{"compound": "MoMnGaC", "space_group": "P-3m1, No. 164", "system": "Sn_Ga center, 1 in 8", "method": "PBEsol+DMFT", "highest long-lived on-site d-electron moment in the paramagnetic (PM) phase [Bohr magnetons]": 1.883, "max. d-shell μ_inst [Bohr magnetons]": 2.554}
{"compound": "Ca2Ni4InSb3", "space_group": "C222, No. 21", "method": "LDA", "electronic DOS in a window of about ±0.4 eV centered on the Fermi energy [states/eV per atom]": 0.562}
{"compound": "Y6Rh5Pd", "space_group": "Cmmm, No. 65", "system": "(0 1 0) face, 21.5 Å film", "method": "r²SCAN", "nearest-neighbor distance averaged over all atoms [Å]": 2.916, "film thickness (nucleus to nucleus) [Å]": 19.57, "shortest interatomic contact [Å]": 2.777}
{"compound": "manganese(IV) oxide (MnO2)", "space_group": "Pnnm, No. 58", "system": "neutral F_i center, 24-atom cell, from the pure elements", "method": "r²SCAN", "remark": "doubtful: it includes the strain energy of another functional's geometry", "energy of formation [eV]": 3.33}
{"compound": "Mo3S2SeTe3", "space_group": "Cm, No. 8", "system": "free-standing 2D crystal, 2 layers", "method": "r²SCAN+rVV10", "nearest-neighbor distance averaged over all atoms [Å]": 2.521, "out-of-plane distance between the outermost atoms [Å]": 10.71, "average spacing between adjacent layers [Å]": 6.839}
{"compound": "CsAuH3", "space_group": "I4/mmm, No. 139", "method": "PBEsol", "hole effective mass (harmonic mean over directions) [m₀]": 0.475, "polycrystalline shear modulus in the Voigt-Reuss-Hill approximation [GPa]": 8.00, "modulus of elasticity (Hill average) [GPa]": 20.53, "elastic stiffness constant C11 [GPa]": 29.21, "elastic stiffness constant C12 [GPa]": 4.48}
{"compound": "AuIn2Sn2Sb", "space_group": "R-3m, No. 166", "system": "neutral V_In center, 24-atom cell", "method": "PBEsol", "mean outward displacement of first-shell atoms from the defect site [Å]": -0.179, "maximum atomic displacement in the host lattice [Å]": 0.752}
{"compound": "V4CrCo", "space_group": "P4/mmm, No. 123", "system": "(1 1 0) face, 4.1 Å film", "method": "r²SCAN+rVV10", "surface energy per unit area [J/m²]": 3.16}
{"compound": "Ag3ZnIn8", "system": "film, in (111) orientation,, about 11 Å thick, with Sn for the outermost In", "method": "SG4", "work function φ [eV]": 4.13}
{"compound": "VRh3Ga2", "space_group": "P4/mmm, No. 123", "method": "PBEsol", "ΔH_f [eV per atom]": -0.60}
{"compound": "CaY3Ag4", "space_group": "P4/mmm, No. 123", "system": "neutral Ag_Y center (site 2 of 3), 32-atom cell, from the pure elements", "method": "PBEsol", "energy of formation [eV]": 1.01}
{"compound": "Mg2Ir5CoB2", "space_group": "P4/mbm", "method": "r²SCAN", "a-axis length [Å]": 9.379, "c [Å]": 2.899}
{"compound": "CaRu2O6", "space_group": "P-31m, No. 162", "method": "HSE06", "remark": "doubtful: it includes the strain energy of another functional's geometry", "ΔH_f [eV per atom]": -1.27}
{"compound": "K2LiCrF6", "space_group": "Fm-3m, No. 225", "method": "r²SCAN", "maximum local spin moment [Bohr magnetons]": 2.836}
{"compound": "CsIBr", "space_group": "Cm", "method": "r²SCAN", "polycrystalline shear modulus in the Voigt-Reuss-Hill approximation [GPa]": 1.96, "modulus of elasticity (Hill average) [GPa]": 5.43, "E_mix (ref. CsBr2 and CsI2, both C2/m) [meV atom⁻¹]": -4.672, "VRH Poisson's ratio": 0.387, "longitudinal wave velocity of the polycrystalline aggregate [km s⁻¹]": 1.735, "polycrystalline shear wave velocity [km s⁻¹]": 0.745}
{"compound": "Ga3AlSiO8", "space_group": "Cm, No. 8", "system": "Cl_O center (site 2 of 8), 1 in 16", "method": "optB86b-vdW", "remark": "doubtful: it includes the strain energy of another functional's geometry", "energy of substitution [eV]": 5.48}
{"compound": "ScSbTe", "space_group": "I4/mmm, No. 139", "system": "(1 0 0) face, 4.1 Å film", "method": "r²SCAN+D3(BJ)", "surface energy per unit area [J/m²]": 0.44}
{"compound": "Zn7S5Te2", "space_group": "P1, No. 1", "system": "Sb_S center (site 3 of 5), 1 in 10", "method": "r²SCAN+rVV10+SOC", "remark": "doubtful: it includes the strain energy of another functional's geometry", "energy of substitution [eV]": 3.04}
{"compound": "MgAg2GeO4", "space_group": "I-4, No. 82", "method": "r²SCAN", "a-axis length [Å]": 5.055, "c [Å]": 8.597}
{"compound": "HfZrCSi", "space_group": "P4/mmm, No. 123", "system": "(1 1 0) face, 12.5 Å film", "method": "optB86b-vdW", "remark": "doubtful: it includes the strain energy of another functional's geometry", "surface energy per unit area [J/m²]": 1.18}
{"compound": "perovskite lanthanum vanadium trioxide", "space_group": "Pnma, No. 62", "method": "r²SCAN", "remark": "not the ground state", "ΔH_f [eV per atom]": -3.28}
{"compound": "HfZr3CN3", "space_group": "P4mm, No. 99", "method": "HISS", "calculated band gap E_g [eV]": 0.00}
{"compound": "NbTeI3", "space_group": "P2/c, No. 13", "method": "r²SCAN+D3(BJ)", "mean atomic volume [Å3/atom]": 35.8}
{"compound": "Y4Ag2InGa", "space_group": "R-3m, No. 166", "system": "(11-20) face, 12.8 Å film", "method": "HSE12", "remark": "doubtful: it includes the strain energy of another functional's geometry", "surface energy per unit area [J/m²]": 1.12}
{"compound": "In3Ga3S2Te4", "space_group": "Cm, No. 8", "system": "free-standing 2D crystal, 1 layer", "method": "rVV10", "ΔH_f [eV per atom]": -0.29}
{"compound": "MoPd12", "space_group": "Im-3, No. 204", "system": "(0 0 1) face, 7.3 Å film", "method": "PBEsol", "work function φ [eV]": 5.08}
{"compound": "Fe4PdNi7", "space_group": "P-1, No. 2", "method": "r²SCAN", "mean atomic volume [Å3/atom]": 11.4}
{"compound": "MgGa5AlN2P5", "space_group": "P1, No. 1", "system": "middle pair", "method": "HSE06", "remark": "doubtful: it includes the strain energy of another functional's geometry", "pair binding energy (negative = bound) [eV]": -0.955}
{"compound": "Pd6CuGa", "space_group": "P4/mmm, No. 123", "method": "MS-PBEl", "electronic DOS in a window of about ±0.4 eV centered on the Fermi energy [states/eV per atom]": 0.890}
{"compound": "Mo3VSe7Te", "space_group": "Cm, No. 8", "method": "r²SCAN+D3(BJ)", "ΔH_f [eV per atom]": -0.68}
{"compound": "Ta2Co3Au2", "space_group": "R-3m, No. 166", "method": "PBEsol", "bulk elastic modulus [GPa]": 204}
{"compound": "TaRu3Al2", "space_group": "P4/mmm, No. 123", "method": "PBEsol+DMFT", "highest long-lived on-site d-electron moment in the paramagnetic (PM) phase [Bohr magnetons]": 0.054, "max. d-shell μ_inst [Bohr magnetons]": 1.452, "QP mass enhancement": 1.108}